Calculations on the band of the wag of PH2 bonded to Si (one mode per cell) at the reacting site after the step PH3(g) → PH2* + H* (at the two atoms of one dimer (bare Si and bare C)) on clean (2 × 1) Si(001) surface (2.4 nm² cell) with PBEsol (remark: the product may have lower forms) yield a wave number (harmonic) of 611 1/cm.